First-principles data

| crystal | space group | system | method | remark | total magnetic moment per atom [μB/atom] | expt. |
|---|---|---|---|---|---|---|
| hcp Ni | #194 | sheared by +1.5% between the [0001] and [1-100] axes | r2SCAN+SOC | - | 0.7 | unstrained Ni (fcc, Fm-3m): saturation moment per atom 0.604 μB (0 K) |
| V2AlO6 | C2/m | on the lattice of V2InO6 | GGA-PBEsol | - | 0.1 | - |
| NpOs2Si2 | #139 | - | DFT-LDA | - | 0.6 | - |
| CuAgIrBr6 | #146 | - | DFT-LDA | doubtful: the smearing may have much effect on the result | 0.1 | - |
| Hf2VS2Se4 | #164 | +1.6% [0001] uniaxial strain | GGA-PBEsol | - | 0.1 | - |
| Mn2Ge | #194 | -3% [0001] uniaxial strain | PBEsol+SOC | - | 1.2 | - |
| BaSrCo4O8 | #147 | +3% [0001] uniaxial strain | r²SCAN | - | 0.0 | - |
| PuCo2Si2 | Fmmm | +1.5% uniaxial strain along [100] | GGA-PBEsol | - | 0.0 | - |
| CsUAuSe3 | #63 | - | HSE | - | 0.3 | - |
| hexagonal Gd2O3 | #164 | sheared by +5.4% between the [11-20] and [1-100] axes | HLE17 | - | 2.8 | - |
| Mn3Ge | P63/mmc | at 4 GPa | DFT-LDA | - | 0.9 | Mn3Ge (D0_22, I4/mmm) at ambient pressure: saturation moment per atom 0.23 μB (298 K, composition Mn3.4Ge) |
| Fe3Pt2Ni | #12 | at a pressure of 9 GPa | HSE12s | - | 1.9 | - |
| Ag2MnTeO6 | #146 | - | PBE0-1/3 | - | 0.3 | - |
| FeCoPd | #62 | - | GGA-PBEsol | - | 1.6 | - |
| Co3Ni | #194 | at a pressure of 8 GPa | vdW-DF-cx | - | 1.3 | - |
| FePd5Sb | #123 | -2.25% [110] uniaxial strain | AM05 | - | 0.0 | - |